monoclinic gold bismuth telluride AuBiTe (space group C2/c, monoclinic), +1.6% (001) biaxial strain
functional: PBEsol0
computed band gap: 0.90 eV

3R-CCl₂Lu₂, under uniaxial strain of +2% in the [11̄00] direction, other dimensions fixed
functional: TASK
computed smallest valence-to-conduction band gap at the same k-point: 1.838 eV

rhombohedral C₁₄SiSn (space group R3m, rhombohedral)
functional: GFN1-xTB (tight binding)
density of states N(E) averaged over approximately E_F ± 0.4 eV: 0.161 states/eV per atom

orthorhombic CuFSe₂ (space group C222₁, orthorhombic)
functional: GGA-PBEsol
ΔE_f: -0.58 eV/atom

trigonal MgTiF₆ (magnesium fluorotitanate) (space group P3̄1c, trigonal), ε_[0001] = -1.5%, uniaxial
functional: GGA-PBEsol
atomic volume: 12.4 Å³ per atom

cubic C₂N₄Si (space group Pn3̄m, cubic)
functional: CHGNet 0.3.0 (machine-learned potential)
atomic volume: 21.5 Å³ per atom

tetragonal barium ruthenium mercury nitride Ba₂RuHgN (space group P4/mmm, tetragonal)
functional: r2SCAN+SOC
ΔE_f: -0.52 eV/atom

trigonal Ce-Ag-Bi compound CeAg₃Bi₂ (space group P3̄m1, trigonal)
functional: SevenNet-0 (machine-learned potential)
atomic volume: 25.3 Å³ per atom